crystal, space group, system, method, remark, result
SnPbSSe, Pm, "-2.25% uniaxial strain along [010], other dimensions held", LDA, -, strain-induced change in total energy 3.647 meV per atom; axial stress under uniaxial loading (tensile positive) -2.108 GPa
In2Ga2SSe3, -, "sheet, +0.75% biaxial strain in its plane", PBEsol, -, strain-induced change in total energy 0.747 meV per atom; avg. in-plane σ2D (tension > 0) 0.584 N/m
zinc-blende InAs, "F4̄3m, no. 216", "(001) in-plane biaxial strain of -3%, no out-of-plane cell relaxation", PBEsol, -, strain-induced change in total energy 20.93 meV per atom; mean biaxial stress (tension positive) -4.249 GPa
Ag7In3, P3m1, +0.8% uniaxial strain along [0001], PBE, "doubtful: the k-mesh, or the interpolation on it, may be too coarse", strain-induced change in total energy 0.277 meV per atom; axial stress under uniaxial loading (tensile positive) 0.468 GPa
wurtzite InSb, -, +0.75% shear deformation between [11̄00] and [112̄0], PET-OMAD-S+D3(BJ) (machine-learned potential), -, strain-induced change in total energy 0.062 meV per atom; stress in shear 0.104 GPa
Mo1 S2 Se2 W1, "P3m1, no. 156", (0001) plane strained biaxially by +2%, r2SCAN+rVV10, -, strain-induced change in total energy 12.25 meV per atom; mean biaxial stress (tension positive) 4.926 GPa
ordered Sc₀.₈Ga₀.₂N, "C2/m, no. 12", (100) plane strained biaxially by +1%, PET-OMat-S (machine-learned potential), -, strain-induced change in total energy 2.838 meV per atom; mean biaxial stress (tension positive) 3.941 GPa
Hf1 Si2 Ti2, "I4/mmm, no. 139", "(110) in-plane biaxial strain of +2.4%, no out-of-plane cell relaxation", PET-OMat-S (machine-learned potential), -, strain-induced change in total energy 18.92 meV per atom; mean biaxial stress (tension positive) 7.129 GPa
HfSi2N4, R3m, "-3% biaxial strain in the (11-20) plane, other dimensions held", PBEsol, doubtful, strain-induced change in total energy 28.23 meV per atom
Al2 B2 Ga1 N5, "Cm, no. 8", -1% axial strain in the [001] direction, SevenNet-l3i5 (machine-learned potential), -, strain-induced change in total energy 0.771 meV per atom; axial stress under uniaxial loading (tensile positive) -2.771 GPa
ordered Sc₀.₆₂₅Al₀.₃₇₅N, "Pm, no. 6", (001) plane strained biaxially by -1.6%, PET-OMat-S (machine-learned potential), -, strain-induced change in total energy 8.589 meV per atom; mean biaxial stress (tension positive) -8.522 GPa
In2 N1 P1, "R3m, no. 160", (0001) plane strained biaxially by +1%, WC, -, strain-induced change in total energy 1.975 meV per atom; mean biaxial stress (tension positive) 1.507 GPa
trigonal Te, "P3₁21, no. 152", (101̄0) plane strained biaxially by +0.5%, PBEsol+D3, -, strain-induced change in total energy 0.333 meV per atom; mean biaxial stress (tension positive) 0.296 GPa
Ge2 Ni1 Pd1, "Pmn2₁, no. 31", -0.5% axial strain in the [001] direction, MACE-MPA-0 (machine-learned potential), -, strain-induced change in total energy 0.095 meV per atom; axial stress under uniaxial loading (tensile positive) -0.421 GPa
As2 Ga1 In2 P1, "Cm, no. 8", +1% axial strain in the [001] direction, MACE-MPA-0 (machine-learned potential), -, strain-induced change in total energy 0.597 meV per atom; axial stress under uniaxial loading (tensile positive) 0.713 GPa
face-centered cubic Ir, -, "(111) in-plane biaxial strain of +1.5%, no out-of-plane cell relaxation", MEAM (force field), -, strain-induced change in total energy 17.25 meV per atom; mean biaxial stress (tension positive) 12.44 GPa
Hf2 In1 Li1 O6, "R3, no. 146", +1% axial strain in the [0001] direction, MACE-MPA-0 (machine-learned potential), -, strain-induced change in total energy 0.573 meV per atom; axial stress under uniaxial loading (tensile positive) 1.450 GPa
O6 Si2 Ti1, "C2, no. 5", "(001) in-plane biaxial strain of +1.6%, no out-of-plane cell relaxation", rigid-ion Morse (force field), -, strain-induced change in total energy 1.547 meV per atom; mean biaxial stress (tension positive) 1.044 GPa
Ti2Sn3S10, C2/m, +0.75% uniaxial strain along [010], PBE+D3(BJ), -, strain-induced change in total energy 0.425 meV per atom; axial stress under uniaxial loading (tensile positive) 0.932 GPa
Al2 O5 Ti1, "Cmc2₁, no. 36", "[010] axis strained by +3%, remaining dimensions unchanged", PET-MAD-S 1.6 (machine-learned potential), -, strain-induced change in total energy 9.683 meV per atom; axial stress under uniaxial loading (tensile positive) 9.787 GPa
O6 Ti1 Zn2 Zr1, "C2/m, no. 12", (001) plane strained biaxially by -2%, rigid-ion Morse (force field), -, strain-induced change in total energy 8.152 meV per atom; mean biaxial stress (tension positive) -5.252 GPa
In1 Ir4 Li1 O8, "F4̄3m, no. 216", (001) plane strained biaxially by -2%, PET-MAD-S 1.6 (machine-learned potential), -, strain-induced change in total energy 5.424 meV per atom; mean biaxial stress (tension positive) -3.615 GPa
zinc-blende ZnS, -, -1% axial strain in the [111] direction, PBEsol, -, strain-induced change in total energy 0.810 meV per atom; axial stress under uniaxial loading (tensile positive) -1.215 GPa
Bi1 Li1 O3, "R3̄c, no. 167", (0001) plane strained biaxially by -2%, PBE, -, strain-induced change in total energy 6.730 meV per atom; mean biaxial stress (tension positive) -4.263 GPa
CdSb-type ZnAs, -, -1.2% axial strain in the [010] direction, PBE, -, strain-induced change in total energy 1.050 meV per atom; axial stress under uniaxial loading (tensile positive) -1.249 GPa
C, -, "2D sheet, uniaxial strain of +4% in the sheet plane, transverse to the shortest primitive vector", PBEsol, -, "strain-induced change in total energy 42.09 meV per atom; in-plane uniaxial stress (+ tensile, − compressive) 12.59 N/m"
Cu1 Fe2 Ni5, "Pmmm, no. 47", (001) plane strained biaxially by -0.5%, MACE-MPA-0 (machine-learned potential), -, strain-induced change in total energy 0.479 meV per atom; mean biaxial stress (tension positive) -1.369 GPa
ordered Si₀.₅Ge₀.₃₇₅Sn₀.₁₂₅, "Pm, no. 6", (100) plane strained biaxially by +1.5%, PBE, -, strain-induced change in total energy 5.266 meV per atom; mean biaxial stress (tension positive) 2.397 GPa
Al2 Lu1 O6 Y1, "P3̄m1, no. 164", (0001) plane strained biaxially by -1.2%, PBEsol, -, strain-induced change in total energy 2.800 meV per atom; mean biaxial stress (tension positive) -3.154 GPa
SiO2, C2/c, -3% uniaxial strain along [010], non-SCC DFTB (tight binding), -, strain-induced change in total energy 1.571 meV per atom; axial stress under uniaxial loading (tensile positive) -1.212 GPa
Hf2 S8 Sn1 Zr1, "P2/m, no. 10", (001) plane strained biaxially by +3.6%, MACE-MPA-0+D3(BJ) (machine-learned potential), -, strain-induced change in total energy 27.32 meV per atom; mean biaxial stress (tension positive) 5.093 GPa
ordered Ge₀.₃₇₅Si₀.₆₂₅, "P3m1, no. 156", +3.38% shear deformation between [11̄00] and [0001], CHGNet 0.3.0 (machine-learned potential), -, strain-induced change in total energy 0.788 meV per atom; stress in shear 0.346 GPa